DFT results

Task: estimate the hybrid DFT (HSE06) result for Tl₂Cr₂SiTe₆ (space group C2/m).
Answer: theoretical band gap 0.00 eV

Task: estimate the DFT (r2SCAN) result for Mg₃Hf₂NbN₆ (space group C2/m).
Answer: theoretical band gap 0.00 eV

Q: What does hybrid DFT (HSE06) give for Fe₂Cl₃F (space group C2/m)?
A: The theoretical band gap is 3.66 eV.

Q: What does hybrid DFT (HSE06) give for Rb₂EuGaSi₄O₁₂ (space group C2/c)?
A: The theoretical band gap is 3.65 eV.

Q: What does r2SCAN+rVV10 give for Sn₅GeCl₁₂ (space group C2/m)?
A: The theoretical band gap is 2.49 eV.

Task: estimate the hybrid DFT (HSE06) result for Cs₃ClF₆ (space group Immm).
Answer: theoretical band gap 4.23 eV

Task: estimate the hybrid DFT (HSE06) result for NiPt₂ (space group P2₁/c).
Answer: theoretical band gap 0.00 eV

Task: estimate the r2SCAN+rVV10 result for Rb₂BiUTe₄ (space group P2/m).
Answer: theoretical band gap 0.33 eV

Task: estimate the hybrid DFT (HSE06) result for Pt₃As₂ (space group C2/c).
Answer: theoretical band gap 0.00 eV

Q: What does hybrid DFT (HSE06) give for YScCu₂Si₂ (space group P-3m1)?
A: The theoretical band gap is 0.00 eV.

Q: What does DFT (r2SCAN) give for Ca2Al3Sn (space group R-3m)?
A: The theoretical band gap is 0.00 eV.

Task: estimate the hybrid DFT (HSE06) result for TiFe₃C (space group Pm-3m).
Answer: theoretical band gap 0.00 eV

Q: What does DFT (r2SCAN) give for La₆NiAg₂ (space group P2₁/c)?
A: The theoretical band gap is 0.00 eV.

Q: What does hybrid DFT (HSE06) give for Rb2PuSnSe4 (space group P2/m) (remark: HSE06 closes the semilocal gap, though in our runs on magnetic salts it nearly always widened so narrow a gap, so its electrons may have settled in another state)?
A: The theoretical band gap is 0.00 eV.

Q: What does r2SCAN+rVV10 give for C₃H₁₀Br₃HgN (space group P2₁/c)?
A: The theoretical band gap is 3.02 eV.

Q: What does DFT (r2SCAN) give for Ti₂PdCu₂Zn₂ (space group R-3m)?
A: The theoretical band gap is 0.00 eV.

Q: What does hybrid DFT (HSE06) give for K₃U₄O₁₂ (space group R-3m)?
A: The theoretical band gap is 2.92 eV.

Q: What does hybrid DFT (HSE06) give for C₁₆H₁₃NO₅S₂Se (space group P2₁)?
A: The theoretical band gap is 3.72 eV.

Q: What does hybrid DFT (HSE06) give for Nb₃WTe₆Se₂ (space group Imm2)?
A: The theoretical band gap is 0.00 eV.

Q: What does DFT (r2SCAN) give for EuReH₉ (space group P6₃/mmc)?
A: The theoretical band gap is 0.59 eV.

Task: estimate the hybrid DFT (HSE06) result for CsAgSeBr₆ (space group P312).
Answer: theoretical band gap 2.60 eV

Task: estimate the hybrid DFT (HSE06) result for Cu2As4S3Cl2 (space group P21/m).
Answer: theoretical band gap 2.59 eV

Q: What does hybrid DFT (HSE06) give for Rb3TiF6 (space group P-1)?
A: The theoretical band gap is 3.34 eV.

Q: What does hybrid DFT (HSE06) give for aluminium oxyfluoride (space group P4₁2₁2)?
A: The theoretical band gap is 7.12 eV.